Crystal	Space group	System	Functional	Remark	Result
reaction Mo(N(CH3)2)3(NH2)* → Mo(N(CH3)2)3* + NH2* on Mo/N-terminated β-Mo2N(001)	-	-	rev-vdW-DF2	this method missed its lab check	activation barrier relative to the adsorbed reactant 0.55 eV
aqueous-phase oxidation of GeH(SiH$_3$)F-SiH$_3$ (a model cluster for SiGe) with H$_2$O$_2$ at the Ge-Si bond	-	extra explicit H2O: 3, etchant: 1 mol/L, reaction type: multistep oxidation	PBE0-D3(BJ)/SMD//B3LYP-D4	this method missed its lab check; no saddle was found, so a constrained structure stands in for it	G$_{rel}$(TS2) at 25 °C (Ge–Si bond rupture, isolated reactants = 0) 95.6 kJ/mol
tungsten incorporated at one Si lattice site 1.5 Å beneath the CoSi$_2$(111) surface (Si-terminated)	-	-	RPBE on rescaled rev-vdW-DF2 geometries	the same calculation in rev-vdW-DF2 missed its lab check on pure metals; the thin clean slab is slightly more stable with its upper planes slid	ΔE$_{sub}$ (W from W(s), Si to Si(s)) 0.97 eV; energy of segregation from the corresponding site 6.1 Å deep to this site (negative if favorable) 0.17 eV
cubic GaP (gallium(III) phosphide)	No. 216	N substituting for P at the (110) antiphase boundary, after in-plane rigid-body translation from the ideal structure, charge state 0, relative to the same site in the bulk	r²SCAN (VASP)	not checked against measurements; the reference site may not be converged	E$_{seg}$ (1.0 Å from the fault midplane, coordinated by 1 P + 3 Ga) 0.289 eV; site energy at 2.9 Å from the fault center with 4 Ga neighbors -0.214 eV; site energy at 4.8 Å from the fault center with 4 Ga neighbors 0.014 eV; site energy at 6.8 Å from the fault center with 4 Ga neighbors -0.111 eV
gaseous CI2	-	name: diiodomethylene	binary-encounter-Bethe (BEB) theory on Hartree-Fock orbitals with an ωB97M-V threshold	not checked against measurements	total ionization cross section at an incident electron energy of 10 eV 0.268 Å²; total ionization cross section at an incident electron energy of 12 eV 1.37 Å²; total ionization cross section at an incident electron energy of 15 eV 3.58 Å²; total ionization cross section at an incident electron energy of 20 eV 6.66 Å²; total ionization cross section at an incident electron energy of 30 eV 10.1 Å²; total ionization cross section at an incident electron energy of 50 eV 12.1 Å²
gas-phase abstraction pathway from WOF$_4$ + CH$_3$ to WOF$_3$ + CH$_3$F	-	-	transition-state theory with Eckart tunneling on r²SCAN-D4//ωB97X-D3(BJ)	not checked against measurements; strong spin-orbit coupling is left out	log10(k$_∞$/cm³ molecule⁻¹ s⁻¹) at 100 °C -23.2; log10(k$_∞$/cm³ molecule⁻¹ s⁻¹) at 200 °C -20.6; log10(k$_∞$/cm³ molecule⁻¹ s⁻¹) at 300 °C -19.1; log10(k$_∞$/cm³ molecule⁻¹ s⁻¹) at 400 °C -18.0
Cu monomer on bare TiN(100)	-	unreacted on the surface	DFT-PBEsol	the same calculation in r2SCAN+rVV10 missed its lab check	binding energy relative to the free atom (positive = bound) 1.92 eV
GaMe3 adsorbed on bare rutile TiO2(110)	-	adsorbed without dissociation, 0.87/nm²	rev-vdW-DF2//r²SCAN+rVV10	not checked against measurements; depends on the slab's thickness; at best metastable, as a reacted form is lower in r2SCAN+rVV10	E$_{ads}$ (negative for stable adsorption) -0.59 eV
thermal ALD of TaSi2 on Si-terminated TaSi2(10-12) from Ta((CH3)3CN)(N(CH3)2)3, then SiH4, then H2	-	doses: 10 Pa for 2 s then 100 Pa for 10 s then 100 Pa for 10 s, with 5 s purges	a mean-field microkinetic model on RPBE//rev-vdW-DF2 (worse than guessing on published processes)	this model missed its lab check; growth from the precursor alone may be false; the model has no sink for the precursor's carbon, so any that stays limits growth; saturation is unsure, as dense layers rebuild the surface; no growth of TaSi2; that may be false, as this functional puts deposition too far uphill	net areal density of Si atoms added per cycle at 100 °C 0.00 atoms/nm²; net areal density of Ta atoms added per cycle at 100 °C 0.00 atoms/nm²; net areal density of Si atoms added per cycle at 200 °C 0.00 atoms/nm²; net areal density of Ta atoms added per cycle at 200 °C 0.00 atoms/nm²; net areal density of Si atoms added per cycle at 300 °C 0.00 atoms/nm²; net areal density of Ta atoms added per cycle at 300 °C 0.00 atoms/nm²
amorphous In-Ga-Zn oxide (In:Ga:Zn = 3:1:2)	-	Zn atom (bonded to 4 O; 3.23 Å from the defect) at an O vacancy holding one H (charge -1; as H on metal; the missing O was bonded to 3 In and 1 Zn; nearest metals Zn at 1.7 Å, In at 2.1 Å, In at 2.4 Å, In at 2.5 Å and In at 3.5 Å)	HSE06 on r²SCAN geometries	such values missed their lab check; a learned potential made the glass; it may ionize in a larger cell; metals trap two of the electrons, and in HSE06 such forms are almost never as stable as charge +1	C_Q (e²qQ/h) of ⁶⁷Zn 27.4 MHz
amorphous oxide of In and Zn in the atomic ratio 1:3	-	Zn atom (bonded to 4 O; 3.64 Å from the defect) at an O vacancy holding two H (charge 0; as two H on metals; the missing O was bonded to 1 In and 3 Zn; nearest metals Zn at 1.9 Å, Zn at 2.1 Å, Zn at 2.2 Å, In at 2.3 Å and Zn at 3.0 Å)	DFT-r2SCAN	such values missed their lab check; a learned potential made the glass; the sign means little, as η is near 1	C_Q (e²qQ/h) of ⁶⁷Zn 17.5 MHz; η (EFG) 0.99
tetragonal PbTiO3	P4mm	Cu on Ti's site	DFT-HSE06	this charge state isn't settled	closest copper–oxygen distance, charge state -3 2.00 Å; off-center displacement of Cu (charge state -3) 0.32 Å
vacancy–substitutional complex V_Se–Hf_Mo in a freestanding 2H-MoSe$_2$ sheet	-	-	dielectric-dependent range-separated hybrid r²SCAN	-	equilibrium charge state at midgap -1 e; highest accessible stable charge state q 1 e; lowest thermodynamically stable charge state -2 e
LaF$_3$(0001) surface	-	ligand transfer F* + BCl3 → Cl* + BFCl2, which hands Cl to a top La atom (originally bonded to 9 F), 1.33 nm² surface cell	transition-state theory on rev-vdW-DF2//r²SCAN+rVV10	r2SCAN+rVV10 missed its lab check on barriers; the products lie above the transition state	log10 of the surface reaction rate constant in s⁻¹ at 150 °C, from the adsorbed state 7.8; log10 of the surface reaction rate constant in s⁻¹ at 250 °C, from the adsorbed state 8.8; log10 of the surface reaction rate constant in s⁻¹ at 350 °C, from the adsorbed state 9.4
the transition state of the gas-phase abstraction SiH3N(CH3)2 + H → SiH3N(CH2)(CH3) + H2	-	doublet path	ωB97X-D3(BJ)	-	imaginary frequency magnitude 1278 cm^-1; Hirshfeld partial charge summed over the first reactant's atoms 0.07 e; excess of spin-up over spin-down electrons on the first reactant's atoms 0.52
amorphous oxide of In and Zn in the atomic ratio 1:5	-	O atom (bonded to 4 Zn; 3.97 Å from the defect) at an O vacancy (charge +2; the missing O was bonded to 4 Zn; nearest metals Zn at 2.1 Å, Zn at 2.5 Å, Zn at 2.6 Å, Zn at 2.7 Å and Zn at 3.7 Å)	LAK on r²SCAN geometries	such values missed their lab check; a learned potential made the glass; includes a lasting rearrangement of the glass	oxygen-17 quadrupolar coupling C_Q 2.33 MHz